Calculated properties

| Crystal | Case | Functional | Remark | Segregation energy ΔE<sub>seg</sub> from a bulk Ru substitutional site (negative if bound) [eV] |
|---|---|---|---|---|
| Al in hcp Ru at the symmetric tilt grain boundary with boundary plane (10-13) and rotation axis [1-210] | on the Ru site under the strongest compression, 1 solute/0.67 nm² | DFT-r2SCAN | this method missed its lab check | -0.32 |